First-principles data

We ran r²SCAN on chlorine impurity at the CSL Σ3 (111)[1-10] symmetric tilt boundary in face-centred cubic copper (substitutional for Cu in the GB plane, 0.66 nm² per solute) (remark: this method missed its lab check) and found that its segregation energy ΔE_seg from a bulk Cu substitutional site (negative if bound) is 0.02 eV.